First-principles data

| crystal | symmetry | theory | remark | highest spin magnetic moment among all atomic sites [Bohr magnetons] |
|---|---|---|---|---|
| Na2Ni5Ge4O14 | P-1 | PBE+U | - | 1.800 |
| CsCrAs2S7 | C2, no. 5 | HISS | not the ground state | 2.978 |